Compound, Symmetry, Method, Interband ε2 (0.5 eV), Interband ε2 (0.75 eV), Interband ε2 (1 eV), Interband ε2 (1.25 eV), Interband ε2 (1.5 eV), Interband ε2 (2 eV)
tantalum cobalt phosphide Ta4CoP, P4/mcc, DFT-r2SCAN, 74, 47, 38, 33, 31, 29